Simulation summary

formula  space group  system  theory  remark  result
Ti4AlN3 MAX phase  -  +1% equibiaxial strain in (10-10)  LDA+U  -  energy relative to the unstrained structure 2.953 meV atom⁻¹; direction-averaged in-plane stress σip (positive for tension) 4.242 GPa
Zr2MoGe2 (zirconium molybdenum germanide)  No. 127  +3% equibiaxial strain in (100)  revTPSS  doubtful: the k-mesh, or the interpolation on it, may be too coarse  density of states within about 0.2 eV of the Fermi energy 0.333 states/eV per atom
SrPdBr6 (strontium palladium bromide)  No. 148  -  PBEsol  -  formation energy per atom -1.04 eV/atom
TiTaO4 (titanium tantalum oxide)  No. 12  -  CHGNet 0.3.0 (machine-learned potential)  -  Hill shear modulus 24.61 GPa; modulus of elasticity (Hill average) 68.69 GPa; Hill-averaged Poisson ratio 0.396; isotropic aggregate VP 4.812 km s⁻¹; isotropic aggregate VS 2.001 km s⁻¹; elastic-constant Debye temperature TD 285.3 K